First-principles data

1. an isolated pair of neutral Ni and Ag atoms, lowest electronic state found: scalar-relativistic r²SCAN energy separation of the two lowest-lying electronic configurations found at an internuclear distance of 1.4 Å 0.63 eV, energy separation of the two lowest-lying electronic configurations found at an internuclear distance of 1.5 Å 0.45 eV, energy separation of the two lowest-lying electronic configurations found at an internuclear distance of 1.6 Å 0.33 eV, energy separation of the two lowest-lying electronic configurations found at an internuclear distance of 1.8 Å 0.15 eV, energy separation of the two lowest-lying electronic configurations found at an internuclear distance of 2 Å 0.04 eV, energy separation of the two lowest-lying electronic configurations found at an internuclear distance of 2.2 Å 0.13 eV
2. an isolated pair of neutral N and Tl atoms, lowest electronic state found: scalar-relativistic r²SCAN energy separation of the two lowest-lying electronic configurations found at an internuclear distance of 1.5 Å 0.93 eV, energy separation of the two lowest-lying electronic configurations found at an internuclear distance of 1.6 Å 0.27 eV, energy separation of the two lowest-lying electronic configurations found at an internuclear distance of 1.8 Å 0.78 eV, energy separation of the two lowest-lying electronic configurations found at an internuclear distance of 2 Å 0.25 eV
3. Mn + W system (two neutral atoms in free space), lowest electronic state found: scalar-relativistic r²SCAN energy separation of the two lowest-lying electronic configurations found at an internuclear distance of 0.3 Å 0.69 eV, energy separation of the two lowest-lying electronic configurations found at an internuclear distance of 0.4 Å 0.11 eV, energy separation of the two lowest-lying electronic configurations found at an internuclear distance of 0.45 Å 0.04 eV, energy separation of the two lowest-lying electronic configurations found at an internuclear distance of 0.5 Å 0.12 eV, energy separation of the two lowest-lying electronic configurations found at an internuclear distance of 0.6 Å 0.12 eV, energy separation of the two lowest-lying electronic configurations found at an internuclear distance of 0.7 Å 0.03 eV
4. an isolated pair of neutral Cl and Sc atoms, lowest electronic state found: scalar-relativistic r²SCAN energy separation of the two lowest-lying electronic configurations found at an internuclear distance of 0.45 Å 1 eV, energy separation of the two lowest-lying electronic configurations found at an internuclear distance of 0.5 Å 0.50 eV, energy separation of the two lowest-lying electronic configurations found at an internuclear distance of 0.7 Å 0.95 eV, energy separation of the two lowest-lying electronic configurations found at an internuclear distance of 0.8 Å 0.53 eV, energy separation of the two lowest-lying electronic configurations found at an internuclear distance of 0.9 Å 0.78 eV, energy separation of the two lowest-lying electronic configurations found at an internuclear distance of 1.1 Å 0.03 eV
5. an isolated pair of neutral Co and Rh atoms, lowest electronic state found: scalar-relativistic r²SCAN energy separation of the two lowest-lying electronic configurations found at an internuclear distance of 1.4 Å 0.76 eV, energy separation of the two lowest-lying electronic configurations found at an internuclear distance of 1.5 Å 0.32 eV, energy separation of the two lowest-lying electronic configurations found at an internuclear distance of 1.6 Å 0.20 eV, energy separation of the two lowest-lying electronic configurations found at an internuclear distance of 1.8 Å 0.69 eV
6. Br + Sr system (two neutral atoms in free space), lowest electronic state found: scalar-relativistic r²SCAN energy separation of the two lowest-lying electronic configurations found at an internuclear distance of 0.35 Å 0.78 eV, energy separation of the two lowest-lying electronic configurations found at an internuclear distance of 0.45 Å 0.67 eV, energy separation of the two lowest-lying electronic configurations found at an internuclear distance of 0.5 Å 0.98 eV, energy separation of the two lowest-lying electronic configurations found at an internuclear distance of 0.9 Å 0.39 eV, energy separation of the two lowest-lying electronic configurations found at an internuclear distance of 1 Å 0.51 eV, energy separation of the two lowest-lying electronic configurations found at an internuclear distance of 1.2 Å 0.60 eV
7. Si + Xe system (two neutral atoms in free space), lowest electronic state found: scalar-relativistic r²SCAN energy separation of the two lowest-lying electronic configurations found at an internuclear distance of 0.6 Å 0.02 eV, energy separation of the two lowest-lying electronic configurations found at an internuclear distance of 0.7 Å 0.02 eV, energy separation of the two lowest-lying electronic configurations found at an internuclear distance of 0.8 Å 0.04 eV, energy separation of the two lowest-lying electronic configurations found at an internuclear distance of 0.9 Å 0.13 eV, energy separation of the two lowest-lying electronic configurations found at an internuclear distance of 1 Å 0.70 eV
8. Br + Te system (two neutral atoms in free space), lowest electronic state found: scalar-relativistic r²SCAN energy separation of the two lowest-lying electronic configurations found at an internuclear distance of 0.3 Å 0.52 eV, energy separation of the two lowest-lying electronic configurations found at an internuclear distance of 0.35 Å 0.82 eV, energy separation of the two lowest-lying electronic configurations found at an internuclear distance of 0.4 Å 0.56 eV, energy separation of the two lowest-lying electronic configurations found at an internuclear distance of 0.5 Å 0.57 eV, energy separation of the two lowest-lying electronic configurations found at an internuclear distance of 0.6 Å 0.35 eV, energy separation of the two lowest-lying electronic configurations found at an internuclear distance of 0.7 Å 0.13 eV
9. F + Cl system (two neutral atoms in free space), lowest electronic state found: scalar-relativistic r²SCAN energy separation of the two lowest-lying electronic configurations found at an internuclear distance of 0.1 Å 0.11 eV, energy separation of the two lowest-lying electronic configurations found at an internuclear distance of 0.15 Å 0.16 eV, energy separation of the two lowest-lying electronic configurations found at an internuclear distance of 0.2 Å 0.11 eV, energy separation of the two lowest-lying electronic configurations found at an internuclear distance of 0.25 Å 0.33 eV, energy separation of the two lowest-lying electronic configurations found at an internuclear distance of 0.3 Å 0.19 eV, energy separation of the two lowest-lying electronic configurations found at an internuclear distance of 0.35 Å 0.18 eV
10. an isolated pair of neutral Pd atoms, lowest electronic state found: scalar-relativistic r²SCAN energy separation of the two lowest-lying electronic configurations found at an internuclear distance of 0.45 Å 0.01 eV, energy separation of the two lowest-lying electronic configurations found at an internuclear distance of 0.5 Å 0.66 eV, energy separation of the two lowest-lying electronic configurations found at an internuclear distance of 0.6 Å 0.78 eV, energy separation of the two lowest-lying electronic configurations found at an internuclear distance of 0.7 Å 0.03 eV, energy separation of the two lowest-lying electronic configurations found at an internuclear distance of 0.8 Å 0.39 eV, energy separation of the two lowest-lying electronic configurations found at an internuclear distance of 0.9 Å 0.01 eV
11. V + Sr system (two neutral atoms in free space), lowest electronic state found: scalar-relativistic r²SCAN energy separation of the two lowest-lying electronic configurations found at an internuclear distance of 1.5 Å 0.08 eV, energy separation of the two lowest-lying electronic configurations found at an internuclear distance of 1.6 Å 0.21 eV, energy separation of the two lowest-lying electronic configurations found at an internuclear distance of 1.8 Å 0.70 eV, energy separation of the two lowest-lying electronic configurations found at an internuclear distance of 2 Å 0.62 eV, energy separation of the two lowest-lying electronic configurations found at an internuclear distance of 2.2 Å 0.41 eV, energy separation of the two lowest-lying electronic configurations found at an internuclear distance of 2.4 Å 0.34 eV
12. an isolated pair of neutral K and Re atoms, lowest electronic state found: scalar-relativistic r²SCAN energy separation of the two lowest-lying electronic configurations found at an internuclear distance of 2 Å 0.12 eV, energy separation of the two lowest-lying electronic configurations found at an internuclear distance of 2.2 Å 0.42 eV, energy separation of the two lowest-lying electronic configurations found at an internuclear distance of 2.4 Å 0.46 eV, energy separation of the two lowest-lying electronic configurations found at an internuclear distance of 2.6 Å 0.31 eV, energy separation of the two lowest-lying electronic configurations found at an internuclear distance of 2.8 Å 0.23 eV